Simulation summary

SnO2(110) (rutile, initially clean) + 2.3 HBr(ads) per nm², periodic surface cell, 1.29 nm² in area | r2SCAN+rVV10 (remark: from a provisional projection; sensitive to the slab's thickness) | mean ICOHP per Br-Sn bond, added Br with 1 Sn neighbors: -4.63 eV | average covalent bond order ICOBI between Br and Sn for newly added Br bonded to 1 Sn: 0.69